Calculated properties

Q: What does DFT (r2SCAN) give for an O atom (bonded to 3 In and 1 Zn; 2.66 Å from the defect) at an O vacancy (charge +2; the missing O was bonded to 2 In and 1 Zn; nearest metals In at 2.2 Å, Zn at 2.4 Å, In at 2.4 Å, In at 3.1 Å and Zn at 3.2 Å) in amorphous In-Ga-Zn oxide (In:Ga:Zn = 2:1:1) (remark: such values missed their lab check; a learned potential made the glass)?
A: The quadrupole coupling C_Q of ¹⁷O is -3.01 MHz and the field-gradient asymmetry η is 0.50.

Task: estimate the LAK on r²SCAN geometries result for an O atom (bonded to 1 Ga and 3 Zn at 1.85 to 2.08 Å) in amorphous In-Ga-Zn oxide (In:Ga:Zn = 2:1:2) (defect-free, quenched sample 3) (remark: such values missed their lab check; a learned potential made the glass).
Answer: quadrupole coupling C_Q of ¹⁷O -2.69 MHz

Q: What does DFT (r2SCAN) give for an O atom (bonded to 2 In and 2 Zn; 3.29 Å from the defect) at interstitial H (charge +1; as a hydroxyl; nearest metals Zn at 2.4 Å, In at 2.4 Å, In at 2.7 Å, In at 2.8 Å and In at 3.0 Å) in a-InGaZnO (In:Ga:Zn = 4:2:3) (remark: such values missed their lab check; a learned potential made the glass)?
A: The quadrupole coupling C_Q of ¹⁷O is -1.82 MHz and the field-gradient asymmetry η is 0.45.

Q: What does HSE06 on r²SCAN geometries give for an O atom (bonded to 3 In and 1 Ga at 2.07 to 2.27 Å) in amorphous form of InGaZnO4 (defect-free, melt-quenched sample 8) (remark: such values missed their lab check; a learned potential made the glass)?
A: The quadrupole coupling C_Q of ¹⁷O is -2.40 MHz.

Task: estimate the LAK on r²SCAN geometries result for an O atom (bonded to 3 In and 1 Ga; 3.95 Å from the defect) at an O vacancy holding one H (charge -1; as H on metal; the missing O was bonded to 2 In and 2 Zn; nearest metals In at 1.3 Å, In at 1.7 Å, In at 2.8 Å, Zn at 3.8 Å and Ga at 3.8 Å) in amorphous In-Ga-Zn oxide (In:Ga:Zn = 3:1:2) (remark: such values missed their lab check; a learned potential made the glass; metals trap two of the electrons, and in HSE06 such forms are almost never as stable as charge +1).
Answer: quadrupole coupling C_Q of ¹⁷O -2.01 MHz

Q: What does DFT (r2SCAN) give for an O atom (bonded to 2 In and 2 Ga at 1.91 to 2.18 Å) in a-InGaZnO (In:Ga:Zn = 1:3:2) (defect-free, melt-quenched sample 5) (remark: such values missed their lab check; a learned potential made the glass)?
A: The quadrupole coupling C_Q of ¹⁷O is -0.74 MHz and the field-gradient asymmetry η is 0.73.

Q: What does LAK on r²SCAN geometries give for an O atom (bonded to 2 In, 1 Ga and 1 Zn; 2.74 Å from the defect) at interstitial H (charge -1; as H on metal; nearest metals Zn at 1.7 Å, In at 1.8 Å, Zn at 2.6 Å, Zn at 3.1 Å and Ga at 3.2 Å) in amorphous In-Ga-Zn oxide (In:Ga:Zn = 5:1:3) (remark: such values missed their lab check; a learned potential made the glass; usually not the lowest form at this charge)?
A: The quadrupole coupling C_Q of ¹⁷O is -3.70 MHz.

Q: What does HSE06 on r²SCAN geometries give for an O atom (bonded to 3 In and 1 Zn; 3.58 Å from the defect) at interstitial H (charge +1; as a hydroxyl; nearest metals Zn at 2.5 Å, Zn at 2.6 Å, Zn at 2.6 Å, Zn at 2.7 Å and Zn at 2.7 Å) in amorphous indium zinc oxide with an atomic In:Zn ratio of 1:1 (remark: such values missed their lab check; a learned potential made the glass; the structure isn't a minimum in HSE06; includes a lasting rearrangement of the glass)?
A: The quadrupole coupling C_Q of ¹⁷O is 1.66 MHz.

Q: What does DFT (r2SCAN) give for an O atom (bonded to 3 Ga; 3.07 Å from the defect) at an O vacancy holding one H (charge -1; as H on metal; the missing O was bonded to 4 Ga; nearest metals Ga at 1.9 Å, Ga at 2.1 Å, Ga at 2.2 Å, Ga at 2.3 Å and Ga at 3.2 Å) in amorphous form of Ga2O3 (remark: such values missed their lab check; a learned potential made the glass; metals trap two of the electrons, and in HSE06 such forms are almost never as stable as charge +1)?
A: The quadrupole coupling C_Q of ¹⁷O is 4.48 MHz and the field-gradient asymmetry η is 0.45.

Task: estimate the HSE06 on r²SCAN geometries result for an O atom (bonded to 2 In and 1 Ga at 1.91 to 2.13 Å) in amorphous In-Ga-Zn oxide (In:Ga:Zn = 4:1:1) (defect-free, quenched sample 4) (remark: such values missed their lab check; a learned potential made the glass).
Answer: quadrupole coupling C_Q of ¹⁷O 4.80 MHz

Q: What does DFT (r2SCAN) give for an O atom (bonded to 4 Zn at 1.87 to 2.26 Å) in amorphous indium zinc oxide with an atomic In:Zn ratio of 1:3 (defect-free, melt-quenched sample 3) (remark: such values missed their lab check; a learned potential made the glass)?
A: The quadrupole coupling C_Q of ¹⁷O is 1.79 MHz and the field-gradient asymmetry η is 0.54.

Task: estimate the DFT (r2SCAN) result for an O atom (bonded to 4 In; 3.61 Å from the defect) at an O vacancy (charge +2; the missing O was bonded to 4 In; nearest metals In at 2.0 Å, In at 2.2 Å, In at 2.3 Å, In at 3.0 Å and Ga at 3.2 Å) in amorphous In-Ga oxide (In:Ga = 3:1) (remark: such values missed their lab check; a learned potential made the glass).
Answer: quadrupole coupling C_Q of ¹⁷O 1.74 MHz and field-gradient asymmetry η 0.84